Calculated properties

Q: What does rev-vdW-DF2 give for the dissociation step *Al(CH₃)Cl₂ → *AlCl₂ + *CH₃ on the (111) facet of Cu?
A: The d(Al–C) at the transition state for the bond being cleaved is 2.71 Å, the ν_imag of the transition state (magnitude, slab frozen) is 96 cm-1, the net Bader charge on the adsorbate in the activated complex is 0.16 e and the ZPE correction to Ea,fwd is -0.03 eV.

Q: What does r2SCAN+rVV10 give for SiF₄ on the 2×1 reconstructed Ge(100) surface terminated by one Cl per dimer atom (non-dissociative adsorption, θ = 0.78 nm⁻²)?
A: The surface deformation energy is 0.09 eV, the E(adsorbate in adsorbed geometry) − E(relaxed free adsorbate) is 0.00 eV, the adsorbate-surface interaction energy E_int at the adsorbed geometry is -0.32 eV, the nonlocal vdW term of the adsorption energy is -0.21 eV, the zero-point vibrational energy difference upon adsorption is 0.02 eV and the highest normal-mode wavenumber of the adsorbate in the harmonic approximation is 1024 cm-1.

Q: What does r2SCAN+rVV10 give for the reaction MoCl5 → MoCl4* + Cl* at a full inhibitor layer of HCOOH (bound by HCOOH + OH* → CHO2* + H2O; 4.5 per nm²), less one molecule per cell, on amorphous Al₂O₃ surface bearing 7.2 OH groups per nm² (cell footprint 1.11 nm²) (remark: not checked against measurements; one patch of a glass that a learned potential made; the slab has a lower form)?
A: The ΔE_rxn (separated reactants → adsorbed products) is 0.39 eV.

Q: What does ωB97M-V/SMD//B3LYP-D4 give for the aqueous cleavage of the Si-O bond of SiF3-OSi(OH)F2 (a cluster model of SiO2) by acid hydrolysis with H3O⁺ (3 further explicit waters, etchant at 1 mol/L, associative path) (remark: this method missed its lab check; probably too high, as the hydronium must stay beside the bond)?
A: The electronic part (gas phase) of the Gibbs activation barrier at 25 °C is 107.0 kJ/mol, the implicit-solvent correction to the activation free energy at 25 °C is -95.3 kJ/mol, the ZPE correction to the activation free energy at 25 °C is -0.4 kJ/mol, the thermal enthalpy component of the free energy barrier at 25 °C is -4.6 kJ/mol and the −TΔS‡ at 25 °C is 64.7 kJ/mol.

Q: What does transition-state theory on rev-vdW-DF2//r2SCAN+rVV10 give for the reaction N-H* + HfCp(NMe2)3 → N-Hf(C5H5)(NMe2)2* + HNMe2 (HfCp(NMe2)3 = (cyclopentadienyl)tris(dimethylamido)hafnium) at a full inhibitor layer of acetylacetone (enol) (bound by Hacac + NH2* → C5H7O2* + NH3; 3.4 per nm²) on amorphous Si3N4 with 4.3 NH2 and 4.3 NH per nm² (1.16 nm² cell, gas at 10 Pa) (remark: not checked against measurements; from a constrained structure, not a true saddle; its edge-sharing tetrahedra may be unusually reactive; one patch of a glass that a learned potential made; the final products' energy is unknown; the slab has a lower form; with estimated vibrations)?
A: The log₁₀ of the net reaction rate per surface site (s⁻¹) at 150 °C, side reactions ignored is -92.0, the log₁₀ of the net reaction rate per surface site (s⁻¹) at 250 °C, side reactions ignored is -75.3 and the log₁₀ of the net reaction rate per surface site (s⁻¹) at 350 °C, side reactions ignored is -63.9.

Q: What does DD-PBE0 on HSE06 geometries give for the vacancy–nitrogen complex (V_Ga–N_As) in zincblende gallium(III) arsenide (space group No. 216) (charge -2, spin 1/2, about C1 symmetry, nucleus: As with 3 Ga at 2.43 to 2.47 Å, 3.52 Å from the atom with the most spin) (remark: the isotropic part lacks core polarization)?
A: The isotropic hyperfine coupling to arsenic-75 is 318 MHz and the b(⁷⁵As) (anisotropic hf term, A∥ = a + 2b) is 67.4 MHz.

Q: What does r2SCAN+rVV10 give for a surface Ir atom (bonded to 9 Ir, and to W of the adsorbate; 0.3 Å above the adsorbate-free surface's top heavy atom) beside the adsorbed product of the step WF5* → WF4* + F* (earlier: WF6 dissociates at its bond to F) on pristine iridium (111) substrate (θ = 0.98 nm⁻²) (remark: the product may have lower forms)?
A: The minimum Ir–Ir bond length is 2.72 Å, the longest Ir–Ir bond is 2.90 Å and the bond length between surface Ir and adsorbate W is 2.32 Å.

Q: What does PBEsol on HSE06 geometries give for titanium-site copper in rutile titania (charge -2, spin 1/2, about C2h symmetry, nucleus: Ti with 6 O at 1.85 to 2.12 Å, 3.44 Å from the atom with the most spin, mean of 2 alike)?
A: The net spin within the atom's Voronoi cell is 0.014 electrons.

Q: What does B2GP-PLYP-D3(BJ)//ωB97X-D3(BJ) give for the reaction MoF₅Cl(g) + e⁻ → MoF₄Cl⁺(g) + F(g) + 2e⁻ (remark: not checked against measurements)?
A: The thermochemical threshold Eth(0 K) is 13.11 eV.

Task: estimate the r2SCAN with spin–orbit coupling + Boltzmann transport with a constant mean free path result for cubic Ni-Hf-Ga compound Ni₂HfGa (space group No. 225) (r2SCAN-relaxed structure) (remark: not checked against measurements).
Answer: three-axis average of the transverse orbital MR at a field-mean free path product of 100 T nm 1.2 %, three-axis average of the transverse orbital MR at a field-mean free path product of 1000 T nm 39 %, orbital LMR at B × MFP = 100 T nm (mean of three axes) 0.69 % and orbital LMR at B × MFP = 1000 T nm (mean of three axes) 13 %

Q: What does one-shot HSE06 on r2SCAN+rVV10 orbitals and geometries give for an M-phase (P21/c) ZrO₂ (1̄11) film with 2 layers of metal ions and vacuum on both sides (clean slab with optimized in-plane lattice vectors, areas as cleaved) (remark: this method missed its lab check; the k-mesh can miss a band edge)?
A: The depth of the bulk valence band maximum below the average of the two surface vacuum levels is 7.86 eV.

Task: estimate the B2GP-PLYP-D3(BJ)//ωB97X-D3(BJ) result for the gas-phase dissociative electron attachment e⁻ + AlH2(hmds) → AlH(hmds)⁻ + H (hmds: bis(trimethylsilyl)amido) (remark: not checked against measurements).
Answer: thermochemical threshold Eth(0 K) 2.31 eV

Q: What does ωB97M(2)//PBE0-D3(BJ) give for gaseous CrO2?
A: The EBS − ET (broken-symmetry singlet vs triplet) is 33.1 kJ/mol.

Task: estimate the a mean-field microkinetic model on optB88-vdW//rev-vdW-DF2 (worse than guessing on published processes) result for thermal ALD of MoSi₂ on the Si-terminated (112) face of MoSi₂ in its tetragonal structure (MoBr₄ pulse then Si₂H₆ pulse) (doses: 10 Pa for 2 s then 100 Pa for 10 s, with 5 s purges) (remark: this model missed its lab check; growth from the precursor alone may be false; some by-products' volatility is assumed; saturation is unsure, as dense layers rebuild the surface; self-limited growth; the amount may depend on the film's assumed reach).
Answer: net per-cycle Mo growth at 300 °C 8.9 atoms/nm², net per-cycle Si growth at 300 °C 18 atoms/nm², net per-cycle Mo growth at 400 °C 15 atoms/nm² and net per-cycle Si growth at 400 °C 29 atoms/nm²

Q: What does HISS give for fluorine incorporated in place of oxygen in a low-density amorphous InGaZnO₄ network (mass density 5.24 g/cm³) (remark: a learned potential made the glass; not checked against measurements; some of its traps are shallow in r2SCAN, and may ionise in a larger cell)?
A: The transition energy E(+1/-1), standard deviation over sites is 0.20 eV.

Q: What does HSE06 give for the boron–arsenic complex (B_Si–As_Si) in low quartz (silicon dioxide) (ground-state configuration in each charge state) (remark: the supercell may bias an open shell's anisotropy; not checked against measurements)?
A: The (+1/0) charge transition level above the VBM at -1.5% hydrostatic volume change is 0.750 eV, the (+1/0) charge transition level above the VBM at +1.5% hydrostatic volume change is 0.686 eV, the CTL (+1/0) referenced to the valence band edge, +2% in-plane biaxial strain on (001) is 0.642 eV, the ε(+1/0) − E_VBM for the lowest-energy orientation under [100] uniaxial stress at -1% strain is 0.719 eV and the ε(+1/0) − E_VBM for the lowest-energy orientation under [100] uniaxial stress at +1% strain is 0.683 eV.

Q: What does RPBE + transition-state theory with r2SCAN vibrations give for the Si adatom on the terminating Si layer of C40-structured NbSi₂(101̄0) (lowest-energy displacement pattern found for the top atoms in the termination's own unit cell) (remark: the same calculation in r2SCAN missed its lab check on pure metals' adatoms)?
A: The log10 of the surface-defect hopping diffusivity in cm²/s at 300 °C, transverse to [010] is -9.7, the log₁₀ δD (surface mass transport, cm³/s, 100 °C, across [010], stoichiometric) is -23.5, the log₁₀ δD (surface mass transport, cm³/s, 300 °C, across [010], stoichiometric) is -18.6 and the log₁₀ δD (surface mass transport, cm³/s, 400 °C, across [010], stoichiometric) is -17.3.

Task: estimate the LDA result for perovskite-phase KTaO₃ (stress-free, space group Pm-3m, pseudocubic axes a ≤ b ≤ c, single domain at 0 K and fixed strain) (remark: the same calculation in r2SCAN+rVV10 missed its lab check; the soft mode is very sensitive to the pseudopotentials).
Answer: static κ along the a axis 158, static relative permittivity along the b axis 162 and c-axis static κ 162

Task: estimate the HSE06 on r2SCAN geometries result for an In atom (bonded to 6 O at 2.06 to 2.36 Å) in amorphous In-Ga-Zn-O (In:Ga:Zn = 4:1:1) (pristine structure from quench run 3) (remark: such values missed their lab check, which had only other elements; a learned potential made the glass).
Answer: ¹¹⁵In NQCC (C_Q) -177 MHz

Task: estimate the ωB97M-V//ωB97X-D3(BJ) result for the gas-phase dissociative ionization e⁻ + RuCpH(CO) → RuH(CO) + Cp⁺ + 2 e⁻ (remark: not checked against measurements).
Answer: thermochemical threshold Eth(0 K) 12.07 eV

Q: What does r2SCAN+rVV10 give for wurtzite AlN doped with 8.33% Y on the cation sites ((0001) film, εxx = εyy = -3%, single SQS cell (Al₄₄Y₄N₄₈)) (remark: not checked against measurements)?
A: The unit-cell edge length a is 3.071 Å and the cell length c is 5.123 Å.

Q: What does r2SCAN-D4/SMD//B3LYP-D4 with 12 explicit outer waters give for the aqueous-phase ligand substitution step [Ni(H₂O)₆]²⁺ + CH₄N₂S ⇄ [Ni(CH₄N₂S)(H₂O)₅]²⁺ + H₂O (ligand, in any protonation state: thiourea) (remark: the same calculation in ωB97M-V/SMD missed its lab check; the method's mean absolute error on like measurements is 1.9 log units; a structure keeps a stray imaginary mode)?
A: The log10 of the association constant at 25 °C is 2.5.

Q: What does B2GP-PLYP-D3(BJ)//ωB97X-D3(BJ) give for the gas-phase ion-pair formation e⁻ + Zr(iPr)Cl3 → ZrCl3⁻ + iPr⁺ + e⁻ (remark: not checked against measurements; a ground state's spin is unsure; spin-contaminated)?
A: The thermochemical threshold Eth(0 K) is 8.78 eV.

Task: estimate the ωB97X-D3(BJ) result for gaseous Al(OH) (name: hydroxoaluminium).
Answer: ZPE 0.314 eV

Q: What does r2SCAN give for a Ga atom (bonded to 4 O; 3.94 Å from the defect) at an O vacancy holding two H (charge +2; as one H on metal and a hydroxyl; the missing O was bonded to 3 In and 1 Ga; nearest metals In at 2.1 Å, Ga at 2.1 Å, In at 2.4 Å, In at 2.6 Å and In at 3.3 Å) in amorphous indium gallium oxide with an atomic In:Ga ratio of 2:1 (remark: such values missed their lab check; a learned potential made the glass)?
A: The ⁷¹Ga NMR quadrupolar coupling parameter C_Q is 16.6 MHz and the electric field gradient asymmetry parameter is 0.23.

Q: What does LAK on r2SCAN geometries give for SiGe:Ga (F-43m, N_Ga = 8.7×10²⁰ cm⁻³, 3.7% of Ge sites) (periodically doped ordered alloy, neutral impurities, r2SCAN cell parameters from before doping, excluding SOC) (remark: the same calculation in HSE06 missed its lab check)?
A: The calculated bandgap shift upon doping, measured between the host-like band edges is -0.069 eV.

Task: estimate the r2SCAN on HSE06 geometries result for Mg on Si's site next to a vacancy of C in 4H-SiC (space group P63mc) (4H polytype, charge -1, spin 1/2, on the hexagonal site of C and the quasi-cubic site of Si, about Cs symmetry, nucleus: C with 4 Si at 1.88 to 1.91 Å, 1.88 Å from the atom with the most spin) (remark: in a test radical the isotropic part was over 25% off the all-electron value).
Answer: isotropic ¹³C hyperfine coupling constant 24.0 MHz and ¹³C anisotropic hyperfine parameter b (A∥ = a + 2b) 4.93 MHz

Task: estimate the rev-vdW-DF2 result for an ordered monolayer of the phosphonic acid C10H6F17O3P (R-PO(OH)2 → RPO3H* + H*, R = 1H,1H,2H,2H-perfluorodecyl, H* on a surface anion) on bare (111)-oriented Cu₂O surface (grafting density 2.15 molecules/nm², 2 per simulation cell) (remark: not checked against measurements; a non-stoichiometric surface may be more stable; a proton has passed between the heads, so the equation gives their average form; includes a rearrangement of the surface).
Answer: per-molecule reaction energy ΔEr (from the uncoated surface and gaseous reactant, ΔEr < 0 favorable) -2.88 eV and grafting energy per unit area from the vapour onto the ungrafted surface (negative = favourable) -6.2 eV/nm²

Task: estimate the DLPNO-CCSD(T)/CBS//B3LYP-D4 plus ωB97M-V/SMD solvation result for Si–H oxidation in SiH(SiH₃)₂–H (Si cluster model) by H₂O₂(aq) (extra explicit H2O: 3, etchant: 1 mol/L, reaction type: multistep oxidation) (remark: this method missed its lab check).
Answer: Gibbs free energy of the reactant complex relative to the separated reactants at 25 °C 32.8 kJ/mol, ΔG(INT) vs. separated reactants (adduct, 25 °C) 126.6 kJ/mol, relative free energy ΔG of transition state 2 (H–O formation with rupture of Si–H and O–O) at 25 °C with the separated reactants taken as zero 148.7 kJ/mol and relative free energy of the product complex (PC) at 25 °C, with the sum of the isolated reactants set to zero -389.7 kJ/mol

As measured, Ni2In3 (P-3m1) has a = 4.39, c = 5.3 Å (δ', D5_13).
Task: estimate the r2SCAN result for Ni2In3 (space group P-3m1).
Answer: lattice parameter along the a axis 4.3838 Å and cell length c 5.289 Å

Task: estimate the ωB97M-V//ωB97X-D3(BJ) result for the gas-phase DEA reaction AsCl₂ + e⁻ → AsCl + Cl⁻ (remark: not checked against measurements).
Answer: thermochemical threshold Eth(0 K) -0.41 eV

Q: What does RPBE//r2SCAN+rVV10 give for the reaction NiCl* + F* → Ni vacancy + NiFCl(g) at a top Ni atom (originally bonded to 5 F) on NiF₂(110) surface (simulation cell with a 1.20 nm² cross-section parallel to the surface) (remark: not checked against measurements; a state may be metastable)?
A: The energy cost of releasing the etch product from the surface into the gas phase is 1.98 eV.